Computed values

HISS gives Na₅Cl₄Br (space group C2/m) a calculated E_gap of 6.39 eV.
HSE06+D3 predicts that a nanosheet of CaOCl (space group C2/m) (2 layers) has an electron affinity χ of 3.25 eV.